First-principles data

MS-PBEl run on Zr2VN2 (zirconium vanadium nitride) [C2/m], (0 0 1) facet, 11.0 Å slab finished: magnetization M = 0.28 Bohr magnetons per atom
HSE12s run on Nb5Fe intermetallic [C2/m] finished: magnetization M = 0.19 Bohr magnetons per atom